Simulation summary

MnCr2MoO8 in Cmmm by r2SCAN -> Curie Weiss temperature 155 K
La3Ir3Sb4 in I-43d, 193Ir Mössbauer spectrum by r2SCAN -> quadrupole splitting (Ir) -0.92 mm/s, field gradient Vzz (Ir) -5.95 ×10²¹ V/m², field gradient's asymmetry (Ir) 0.00
Ba₂Bi₄PtRh in Amm2, #38 by r2SCAN+rVV10 -> field gradient's asymmetry (Rh) 0.06, field gradient Vzz (Pt) 2.73 ×10²¹ V/m², field gradient's asymmetry (Pt) 0.14
Ba₃F₁₀Hf in Cmcm, #63, Ba antisite on the Hf site, at the defect's most favorable μ limit by r2SCAN with HSE06 band edges -> formation energy with Fermi level at valence band top (charge -2) 7.81 eV
BaGa(BO3)F2 in P63/m, O on F's site by r2SCAN with HSE06 band edges -> transition level above valence band (+2/+1) 0.44 eV
Pt₄Th₃ in R-3, #148 by r2SCAN -> field gradient's asymmetry (Th) 0.75
Ca₂ClO₄V in Pbcm, #57, substitutional F impurity at the O site, 8e site (0.21, 0.57, 0.03) by r2SCAN with HSE06 band edges (remark: further charges may be stable) -> classical barrier to nonradiative capture (hole capture at charge 0) 0.78 eV
ε1-Cu3Ge in Pmmn by r2SCAN -> permittivity at 633 nm (ε1) -0.49
Cs8Br3Cl4 in C2/m by r2SCAN+rVV10 -> magnetic moment 0.0 μB per atom
Cs8Au3Cl4 in C2/m by HSE06 -> computed band gap 0.3 eV
GeO₆Te₂ in P2₁/c, #14, substitutional Al impurity at the Ge site, at the defect's most favorable μ limit by r2SCAN with HSE06 band edges -> formation energy with Fermi level in mid gap 0.33 eV
WMoSe3S in P3m1 by r2SCAN + SOC -> valence spin splitting 480 meV
Pnma YCuS2(100) on F-43m GaSb(100) by r2SCAN+rVV10 -> work of separation 0.61 J/m²
Al₂HfMgPt₂ in P-3m1, #164 by r2SCAN -> quadrupole coupling size (Hf) 568 MHz, highest NQR line (Hf) 122 MHz, field gradient Vzz (Pt) 31.3 ×10²¹ V/m², field gradient's asymmetry (Pt) 0.00
Ba4In2P in I4/mmm by r2SCAN -> field gradient Vzz (Ba) 8.77 ×10²¹ V/m², field gradient's asymmetry (Ba) 0.01, quadrupole coupling size (Ba) 50.0 MHz, highest NQR line (Ba) 25.0 MHz, field gradient Vzz (In) -14.8 ×10²¹ V/m², field gradient's asymmetry (In) 0.00
Ge₂IrY in Immm, #71, electrons in the conduction band by r2SCAN + SOC (remark: The undoped crystal's own electrons and holes change the coefficient by 10 μV/K or more up to 10²¹ per cm³ at 300 K, up to 10²¹ at 600 K and up to 10²¹ at 900 K, and the second set's often at heavier doping and lower temperature too. Those values hang on the overlap, and on giving electrons and holes the same relaxation time. HSE06 gives these bands no gap) -> Seebeck coefficient at 600 K (doping 1e+18 per cm³) -9 μV/K, Seebeck coefficient at 600 K (doping 1e+19 per cm³) -9 μV/K, Seebeck coefficient at 600 K (doping 1e+21 per cm³) -7 μV/K
Ni₂O₈PtU in Cmmm, #65 by r2SCAN -> spin wave stiffness 369 meV Å², exchange stiffness 4.4 pJ/m
Nd(ClO4)3 in P63/m by r2SCAN -> electron polaron mass 4.8 m_e
Au₂IrSc in P4/mmm, #123, Ir-193 Mossbauer data by r2SCAN -> quadrupole splitting (Ir) -1.84 mm/s, field gradient Vzz (Ir) -11.9 ×10²¹ V/m², field gradient's asymmetry (Ir) 0.00
Cu2CdSnTe2S2 in Fmm2, Sb on Sn's site by HSE06 -> transition level above valence band (+1/0) 0.22 eV, transition level below conduction band (+1/0) 0.34 eV, transition level above valence band (0/-1) 0.42 eV, transition level below conduction band (0/-1) 0.14 eV
ScV5Ru6 in Cmmm by r2SCAN + SOC -> magnetic anisotropy constant 0.057 MJ/m³, magnetic anisotropy energy 0.030 meV per magnetic atom
Ti3GeO8 in C222, O vacancy, site 4h at 0 0.3 0.5 by DD-RSH-CAM (remark: further charges may be stable) -> transition level below conduction band (+2/+1) 0.62 eV, transition level above valence band (+1/0) 5.02 eV, transition level below conduction band (+1/0) 0.06 eV
Ba₆InMg in I4/mmm, #139 by r2SCAN -> field gradient Vzz (Mg) -0.65 ×10²¹ V/m², field gradient's asymmetry (Mg) 0.00, quadrupole coupling size (Mg) 3.15 MHz, highest NQR line (Mg) 0.944 MHz, field gradient Vzz (In) -0.71 ×10²¹ V/m², field gradient's asymmetry (In) 0.00
Ag6Au2Sb in Immm by r2SCAN -> field gradient Vzz (Au) 2.86 ×10²¹ V/m², field gradient's asymmetry (Au) 0.22, quadrupole coupling size (Au) 37.9 MHz, highest NQR line (Au) 19.1 MHz